Simulation summary

[LAK on r²SCAN geometries] amorphous InGaZnO4 (cooled at 3 K/ps), In atom (bonded to 5 O at 2.05 to 2.18 Å), defect-free, quenched sample 3 (remark: such values missed their lab check, which had only other elements; a learned potential made the glass): quadrupole coupling C_Q of ¹¹⁵In = 146 MHz